r2SCAN+rVV10 run on C4Na3S (P3m1) finished: photon-energy span of the optically clear window above the lowest-lying plasmon mode = 1.01 eV, hyperbolic window width ΔE = 1.33 eV, chroma C* = 20, CIE 1976 lightness (L*) = 44, a* = -6, CIELAB b* = -19
r2SCAN run on S8SeTa3 (P2_1/m) finished: photon-energy span of the optically clear window above the lowest-lying plasmon mode = 0.00 eV, hyperbolic window width ΔE = 0.56 eV, chroma C* = 5, CIE 1976 lightness (L*) = 68, a* = 0.00, CIELAB b* = 5
r2SCAN run on MgHf2N3 (Cmmm) finished: photon-energy span of the optically clear window above the lowest-lying plasmon mode = 0.87 eV, hyperbolic window width ΔE = 0.24 eV, chroma C* = 37, CIE 1976 lightness (L*) = 57, a* = 23, CIELAB b* = 29
r2SCAN run on Mo3NaTe3 (P6_3/m) finished: photon-energy span of the optically clear window above the lowest-lying plasmon mode = 0.63 eV, hyperbolic window width ΔE = 0.29 eV, chroma C* = 4, CIE 1976 lightness (L*) = 70, a* = 1, CIELAB b* = -4
r2SCAN run on AlOY (P4/nmm) finished: photon-energy span of the optically clear window above the lowest-lying plasmon mode = 0.00 eV, hyperbolic window width ΔE = 3.43 eV, chroma C* = 2, CIE 1976 lightness (L*) = 87, a* = 0.00, CIELAB b* = 1
r2SCAN run on Li4MgN20Zr15 (P4/m) finished: photon-energy span of the optically clear window above the lowest-lying plasmon mode = 0.39 eV, hyperbolic window width ΔE = 0.00 eV, chroma C* = 20, CIE 1976 lightness (L*) = 41, a* = -12, CIELAB b* = -16
r2SCAN run on Tb8P2Se7 (P-31m) finished: photon-energy span of the optically clear window above the lowest-lying plasmon mode = 0.69 eV, hyperbolic window width ΔE = 0.11 eV, chroma C* = 24, CIE 1976 lightness (L*) = 40, a* = -3, CIELAB b* = -23
r2SCAN run on Sc2NF2 (P-3m1) finished: photon-energy span of the optically clear window above the lowest-lying plasmon mode = 0.12 eV, hyperbolic window width ΔE = 1.79 eV, chroma C* = 32, CIE 1976 lightness (L*) = 60, a* = 31, CIELAB b* = 6
r2SCAN run on N2NaW (P6_3/mmc) finished: photon-energy span of the optically clear window above the lowest-lying plasmon mode = 0.02 eV, hyperbolic window width ΔE = 0.58 eV, chroma C* = 14, CIE 1976 lightness (L*) = 41, a* = 2, CIELAB b* = -14
r2SCAN run on CuLi3S8 (P2_12_12) finished: photon-energy span of the optically clear window above the lowest-lying plasmon mode = 0.00 eV, hyperbolic window width ΔE = 0.93 eV, chroma C* = 17, CIE 1976 lightness (L*) = 65, a* = -11, CIELAB b* = 13
r2SCAN run on N8ScZr6 (Fm-3m) finished: photon-energy span of the optically clear window above the lowest-lying plasmon mode = 0.00 eV, hyperbolic window width ΔE = 0.00 eV, chroma C* = 27, CIE 1976 lightness (L*) = 44, a* = 21, CIELAB b* = -17
r2SCAN run on CaHf2LuN4 (R-3m) finished: photon-energy span of the optically clear window above the lowest-lying plasmon mode = 1.00 eV, hyperbolic window width ΔE = 0.02 eV, chroma C* = 30, CIE 1976 lightness (L*) = 34, a* = 11, CIELAB b* = -28
r2SCAN run on HfNb14O33 (P-4m2) finished: photon-energy span of the optically clear window above the lowest-lying plasmon mode = 1.60 eV, hyperbolic window width ΔE = 1.26 eV, chroma C* = 12, CIE 1976 lightness (L*) = 37, a* = 5, CIELAB b* = -10
r2SCAN run on LiPt2Al4 (R-3m) finished: photon-energy span of the optically clear window above the lowest-lying plasmon mode = 0.00 eV, hyperbolic window width ΔE = 0.00 eV, chroma C* = 62, CIE 1976 lightness (L*) = 90, a* = -11, CIELAB b* = 61
r2SCAN+rVV10 run on In7S7Se2 (C2/m) finished: photon-energy span of the optically clear window above the lowest-lying plasmon mode = 0.00 eV, hyperbolic window width ΔE = 0.00 eV, chroma C* = 13, CIE 1976 lightness (L*) = 50, a* = -1, CIELAB b* = -13
r2SCAN run on LaO4Sr3 (I4/mmm) finished: photon-energy span of the optically clear window above the lowest-lying plasmon mode = 3.13 eV, hyperbolic window width ΔE = 0.00 eV, chroma C* = 17, CIE 1976 lightness (L*) = 26, a* = 5, CIELAB b* = 16
r2SCAN run on NaCaCu2O4 (I4/mmm) finished: photon-energy span of the optically clear window above the lowest-lying plasmon mode = 0.00 eV, hyperbolic window width ΔE = 1.04 eV, chroma C* = 10, CIE 1976 lightness (L*) = 62, a* = -9, CIELAB b* = 1
r2SCAN run on KNbO6SrW (Pmmm) finished: photon-energy span of the optically clear window above the lowest-lying plasmon mode = 1.95 eV, hyperbolic window width ΔE = 0.00 eV, chroma C* = 107, CIE 1976 lightness (L*) = 77, a* = 11, CIELAB b* = 106
r2SCAN run on O6Sr2VW (P4/mmm) finished: photon-energy span of the optically clear window above the lowest-lying plasmon mode = 0.74 eV, hyperbolic window width ΔE = 0.24 eV, chroma C* = 63, CIE 1976 lightness (L*) = 42, a* = 61, CIELAB b* = 16
r2SCAN run on STa (P-6m2) finished: photon-energy span of the optically clear window above the lowest-lying plasmon mode = 0.00 eV, hyperbolic window width ΔE = 0.00 eV, chroma C* = 17, CIE 1976 lightness (L*) = 62, a* = 12, CIELAB b* = -12
r2SCAN run on Ba9Br16Sn5 (P3m1) finished: photon-energy span of the optically clear window above the lowest-lying plasmon mode = 0.00 eV, hyperbolic window width ΔE = 0.27 eV, chroma C* = 17, CIE 1976 lightness (L*) = 59, a* = 1, CIELAB b* = 17
r2SCAN run on KS3W3 (P6_3/m) finished: photon-energy span of the optically clear window above the lowest-lying plasmon mode = 1.39 eV, hyperbolic window width ΔE = 0.61 eV, chroma C* = 7, CIE 1976 lightness (L*) = 63, a* = 2, CIELAB b* = -7
r2SCAN run on Ca2O4Rh (Cmce) finished: photon-energy span of the optically clear window above the lowest-lying plasmon mode = 0.53 eV, hyperbolic window width ΔE = 0.79 eV, chroma C* = 6, CIE 1976 lightness (L*) = 61, a* = -5, CIELAB b* = 2
r2SCAN run on BiHfLa2O4 (P4/mmm) finished: photon-energy span of the optically clear window above the lowest-lying plasmon mode = 0.97 eV, hyperbolic window width ΔE = 1.53 eV, chroma C* = 13, CIE 1976 lightness (L*) = 42, a* = 3, CIELAB b* = -12
r2SCAN run on Ac4S3Sb (I4/mmm) finished: photon-energy span of the optically clear window above the lowest-lying plasmon mode = 0.03 eV, hyperbolic window width ΔE = 0.00 eV, chroma C* = 16, CIE 1976 lightness (L*) = 39, a* = 12, CIELAB b* = -10
r2SCAN run on Cu3NaS3 (P6_3/mmc) finished: photon-energy span of the optically clear window above the lowest-lying plasmon mode = 0.04 eV, hyperbolic window width ΔE = 0.26 eV, chroma C* = 22, CIE 1976 lightness (L*) = 48, a* = 21, CIELAB b* = 6
r2SCAN run on CMg2N7Zr6 (Fm-3m) finished: photon-energy span of the optically clear window above the lowest-lying plasmon mode = 0.00 eV, hyperbolic window width ΔE = 0.00 eV, chroma C* = 37, CIE 1976 lightness (L*) = 47, a* = 36, CIELAB b* = 8
r2SCAN run on CaSc2Se3 (P-3m1) finished: photon-energy span of the optically clear window above the lowest-lying plasmon mode = 0.00 eV, hyperbolic window width ΔE = 0.59 eV, chroma C* = 38, CIE 1976 lightness (L*) = 54, a* = 22, CIELAB b* = 31
r2SCAN run on MgCuSn (F-43m) finished: photon-energy span of the optically clear window above the lowest-lying plasmon mode = 0.05 eV, hyperbolic window width ΔE = 0.00 eV, chroma C* = 43, CIE 1976 lightness (L*) = 55, a* = 31, CIELAB b* = -29
r2SCAN+rVV10 run on Mg2S3Sc (P6_3/mmc) finished: photon-energy span of the optically clear window above the lowest-lying plasmon mode = 0.00 eV, hyperbolic window width ΔE = 0.13 eV, chroma C* = 5, CIE 1976 lightness (L*) = 47, a* = -3, CIELAB b* = 4
r2SCAN run on Ba5O4 (I4/mmm) finished: photon-energy span of the optically clear window above the lowest-lying plasmon mode = 0.00 eV, hyperbolic window width ΔE = 0.13 eV, chroma C* = 26, CIE 1976 lightness (L*) = 46, a* = 19, CIELAB b* = 18
r2SCAN run on HfN6ScZn6 (P-3m1) finished: photon-energy span of the optically clear window above the lowest-lying plasmon mode = 0.00 eV, hyperbolic window width ΔE = 0.13 eV, chroma C* = 6, CIE 1976 lightness (L*) = 51, a* = 2, CIELAB b* = -6